First-principles data

one-shot HSE06 on r²SCAN+rVV10 orbitals and geometries predicts that a free-standing (101) film of 5 cation layers cut from tetragonal (P42/nmc) HfO2 (indexed on a 3.6 × 3.6 × 5.2 Å cell, with 2 H2O taken up on each face per 45 Å² cell) (remark: this method missed its lab check; it may have no barrier to the lower form; sensitive to the arrangement of H; only metastable; the k-mesh can miss a band edge) has an IE from the bulk valence band edge (two-face mean) of 8.09 eV.
one-shot HSE06 on r²SCAN+rVV10 orbitals and geometries predicts that a free-standing (001) film of 8 cation layers cut from polar orthorhombic (Pca21) Hf0.5Zr0.5O2 (polar axis c, Hf and Zr in alternate planes, 1×2 cell, with 1 × (O²⁻ added on the positive face and O²⁻ taken off on the negative face) per 53 Å² cell) (remark: not checked against measurements; the k-mesh can miss a band edge) has an ionization energy at the positive polar face of 7.84 eV, an ionisation potential at the negatively polarised face of 8.26 eV, an electron affinity (positive polarization face) of 3.11 eV, an EA of the negatively polarized surface of 3.53 eV and a calculated energy gap (counting any surface states) of 4.73 eV.
one-shot HSE06 on r²SCAN+rVV10 orbitals and geometries predicts that a vacuum-separated ZrO2 (100) slab containing 6 cation layers and constructed from the monoclinic structure (space group P21/c) (with 2 HCl taken up on each face per 28 Å² cell) (remark: this method missed its lab check; sensitive to the arrangement of H; the k-mesh can miss a band edge) has an IE from the bulk valence band edge (two-face mean) of 9.38 eV.